Calculated properties

transition-state theory on optB88-vdW//r2SCAN+rVV10 run on pristine (100) surface of TiN, reaction [C8H17S]* + Mo(CO)6 → [C8H17S]Mo(CO)5* + CO at a full inhibitor layer of 1-octanethiol (bound by OctSH → C8H17S* + ½ H2; 5.6 per nm²), A = 1.78 nm², P = 10 Pa (remark: not checked against measurements; from a constrained structure, not a true saddle; with estimated vibrations) finished: decadic logarithm of the rate coefficient in s⁻¹ for reaction out of the adsorbed state at 250 °C = -83.3